Q: What does r²SCAN give for an O atom (bonded to 1 Ga and 2 Zn; to 1 Ga and 3 Zn without the defect; 3.25 Å from the defect) at two interstitial H from a split H2 (charge 0; as one H on metal and a hydroxyl; the metals nearest to either H are Zn at 1.7 Å, Zn at 1.8 Å, Ga at 2.3 Å, Zn at 2.5 Å and In at 2.7 Å) in amorphous In-Ga-Zn-O (In:Ga:Zn = 1:3:6) (remark: such values missed their lab check; a learned potential made the glass)?
A: The NQCC C_Q for ¹⁷O is 4.51 MHz and the quadrupolar asymmetry parameter ηQ is 0.79.